Computed values

Within r2SCAN+rVV10, a (311)-oriented pyrochlore Pb2Ta2O7 surface is found to have a surface energy σ of 0.96 J/m^2.
a (10-10)-oriented Ba2Th3Sn3C surface (#193) was studied in r2SCAN, where its surface energy σ equals 0.68 J/m^2.
a (001)-oriented CaLaN3 surface (#129) was studied in r2SCAN, where its surface energy σ equals 0.47 J/m^2.
a (001)-oriented Na2HfO3 surface (#12) was studied in r2SCAN, where its surface energy σ equals 1.07 J/m^2.
a (11-1)-oriented LiCu3AlSbO6 surface (#15) was studied in r2SCAN (remark: may be polar), where its surface energy σ equals 1.12 J/m^2.
Within r2SCAN, the (40-3) surface of Mg2Zr3N5 (C2/m) is found to have a surface energy σ of 1.34 J/m^2.
a (112)-oriented Magnéli phase V4O7 surface was studied in r2SCAN, where its surface energy σ equals 0.99 J/m^2.
Within r2SCAN+rVV10, a (10-14)-oriented Pt2BP7F24 surface (#160) is found to have a surface energy σ of 0.11 J/m^2.
Within r2SCAN, the (010) surface of MnAl7Nb8O31F (Pm) is found to have a surface energy σ of 1.06 J/m^2.
a (301)-oriented BaIr4Sb12 surface (#204) was studied in r2SCAN, where its surface energy σ equals 0.82 J/m^2.
Within r2SCAN, the (011) surface of LiScHf4Zr15O39 (P1) (remark: may be polar) is found to have a surface energy σ of 1.34 J/m^2.
a (001)-oriented Sr5Ge3 surface (#130) was studied in r2SCAN, where its surface energy σ equals 0.74 J/m^2.
a (02-21)-oriented Na4Li3Ag2Mg3Te8 surface (#156) was studied in r2SCAN, where its surface energy σ equals 0.28 J/m^2.
Within r2SCAN+rVV10, a (012)-oriented CuGaTeS surface (#24) is found to have a surface energy σ of 0.52 J/m^2.
Within r2SCAN, the (310) surface of Si2ON2 (Ima2) is found to have a surface energy σ of 2.35 J/m^2.
a (10-14)-oriented Be2(BO3)F surface (#167) was studied in r2SCAN, where its surface energy σ equals 0.79 J/m^2.
Within r2SCAN+rVV10, a (110)-oriented ordered IrSbTe0.5S0.5 surface (#4) is found to have a surface energy σ of 0.90 J/m^2.
a (11-23)-oriented Ni3CoTe8 surface (#148) was studied in r2SCAN, where its surface energy σ equals 0.38 J/m^2.
a (10-2)-oriented MnAg3In2 surface (#6) was studied in r2SCAN, where its surface energy σ equals 0.81 J/m^2.
a (100)-oriented LiSn2O3(OH)3 surface (#8) was studied in r2SCAN+rVV10, where its surface energy σ equals 1.01 J/m^2.
a (101)-oriented Y2Zn surface (#62) was studied in r2SCAN, where its surface energy σ equals 1.21 J/m^2.
Within LDA, a (311)-oriented Sc6Ta2C7 surface (#225) is found to have a surface energy σ of 2.22 J/m^2.
Within r2SCAN+rVV10, a (0001)-oriented NaNdS2 surface (#166) is found to have a surface energy σ of 0.61 J/m^2.
The (100) surface plane of TlHfO(AsO4) (#76) was studied in r2SCAN (remark: may be polar), where its surface energy σ equals 0.95 J/m^2.